Simulation summary

Hf3Nb4C2N5 (P1, #1), P_N (site 3 of 5), 1 out of 10 by r2SCAN+rVV10 (remark: doubtful: the cells may differ in a second way, such as a distortion that only some of them made, so their differences needn't come from the stated change) → DOS within ~0.4 eV of E_F 0.281 states/eV per atom
SnSb11 (P3m1, #156) by r²SCAN → a-axis lattice constant 4.314 angstrom, cell parameter along the c axis 23.25 angstrom
Ba2AlSiP (P-1), neutral P-on-Al antisite, 30-atom cell, from the pure elements by HSE06 (remark: doubtful: it includes the strain energy of another functional's geometry) → formation energy E_f 0.20 eV
La3ZnN (R-3c, #167) by r2SCAN+D3(BJ) (remark: doubtful: it includes the strain energy of another functional's geometry) → E_f -0.81 eV atom⁻¹